First-principles data

Q: What does HSE06 hybrid DFT give for VRu2Mg (space group Fm-3m) (at 10 GPa)?
A: The volume is 13 Å³/atom.

Q: What does WC give for tetragonal Cu$_{2}$Ta$_{3}$ (space group I4/mmm)?
A: The density of states within about 0.2 eV of the Fermi level is 0.577 states/eV per atom.

Task: estimate the HSE06 hybrid DFT result for ZrNi2Si2 (space group Fmmm).
Answer: density of states within about 0.4 eV of the Fermi level 0.385 states/eV per atom

Q: What does DFT (PBEsol) give for hexagonal PRbZn (space group P6$_{3}$/mmc)?
A: The elastic Debye temperature is 295.7 K.

Q: What does r2SCAN meta-GGA give for monoclinic CdMg$_{2}$S$_{3}$SeZn (space group Cm)?
A: The mean electronic relative permittivity is 4.714 and the long-wavelength refractive index (mean over directions) is 2.171.

Task: estimate the SevenNet-0 (machine-learned potential) result for tetragonal Ca$_{6}$Cd$_{3}$In$_{2}$Mg (space group I4mm) (on the lattice of Ca6MgCd3Al2).
Answer: lowest optical phonon at the zone centre (negative if imaginary) 37.03 cm⁻¹

Task: estimate the SCAN result for orthorhombic Al$_{3}$Ru$_{4}$W (space group Pmmm).
Answer: calculated band gap 0.0 eV

Task: estimate the HISS result for rhombohedral ScSr$_{2}$ (space group R$\bar{3}$m).
Answer: density of states within about 0.2 eV of the Fermi level 1.520 states/eV per atom, mean Fermi velocity 2.161 10⁵ m/s, shear modulus (Hill average) 6.73 GPa, Young's modulus (Hill average) 17.87 GPa, elastic constant C11 26.25 GPa and elastic constant C12 14.70 GPa

Task: estimate the r2SCAN meta-GGA result for cubic AlMnNiW (space group F$\bar{4}$3m) (+1.5% shear strain between [001] and [110]).
Answer: mean distance to the nearest neighbour 2.514 Å, shortest distance from Ni to its first shell of neighbours 2.513 Å and longest distance from Ni to its first shell of neighbours 2.564 Å

Task: estimate the MACE-MPA-0 (machine-learned potential) result for monoclinic O$_{6}$PbSnSr$_{2}$ (space group P2$_{1}$/c) (at 4 GPa).
Answer: lowest optical phonon at the zone centre (negative if imaginary) 74.31 cm⁻¹

Task: estimate the HSE06 hybrid DFT result for CaGe2O5 (space group P-1) (+2% biaxial strain in the (100) plane).
Answer: lowest optical phonon at the zone centre (negative if imaginary) 88.59 cm⁻¹

Task: estimate the HSE06 hybrid DFT result for tetragonal Co$_{2}$Ga$_{3}$Ru (space group P4/mmm).
Answer: formation energy -0.2 eV/atom

Task: estimate the vdW-DF result for monoclinic CoNi$_{3}$Pd$_{2}$ (space group P2/m).
Answer: magnetic moment 0.7 μB/atom

Q: What does DFT (PBEsol) give for tetragonal AlGaSe$_{4}$Sr (space group P4/nbm)?
A: The elastic constant C13 is 17.38 GPa, the elastic constant C33 is 93.11 GPa, the elastic constant C44 is 19.96 GPa, the Poisson's ratio (Hill average) is 0.245, the longitudinal speed of sound in a polycrystal is 3.659 km/s and the transverse speed of sound in a polycrystal is 2.126 km/s.

Task: estimate the r2SCAN+D3(BJ) result for CuCNSe (space group P63mc) (remark: doubtful).
Answer: electron effective mass 0.98 m_e

Task: estimate the r2SCAN-L result for ScRhAg2 (space group I4/mmm).
Answer: volume 17 Å³/atom

Task: estimate the r2SCAN meta-GGA result for orthorhombic Au$_{2}$GaNi (space group Pmmm).
Answer: formation energy 0.0 eV/atom

Task: estimate the HSE06 hybrid DFT result for W2SiGe (space group P2/m).
Answer: bulk modulus 223 GPa

Task: estimate the HSE06 hybrid DFT result for tetragonal AsBaCu$_{2}$P (space group I4mm) (on the lattice of BaRh2AsP).
Answer: density of states within about 0.2 eV of the Fermi level 0.438 states/eV per atom

Task: estimate the vdW-DF-cx result for orthorhombic FePb$_{2}$ (space group Fmmm).
Answer: density of states within about 0.4 eV of the Fermi level 0.793 states/eV per atom and largest spin moment on one atom 2.267 μB

Q: What does r2SCAN meta-GGA give for hexagonal CdKSb (space group P6$_{3}$/mmc)?
A: The volume is 35 Å³/atom.

Task: estimate the TM result for hexagonal BaSiZn (space group P6$_{3}$/mmc).
Answer: formation energy -0.4 eV/atom

Q: What does HSE06 hybrid DFT give for tetragonal BiCaLi (space group I4/mmm) (on the lattice of CaMgBi)?
A: The lowest optical phonon at the zone centre (negative if imaginary) is 48.95 cm⁻¹.

Q: What does DFT (PBEsol) give for tetragonal Mg$_{4}$Se$_{5}$Zn (space group I4/m)?
A: The elastic constant C33 is 127.1 GPa, the elastic constant C44 is 43.14 GPa, the Poisson's ratio (Hill average) is 0.234, the longitudinal speed of sound in a polycrystal is 5.189 km/s, the transverse speed of sound in a polycrystal is 3.056 km/s and the elastic Debye temperature is 372.3 K.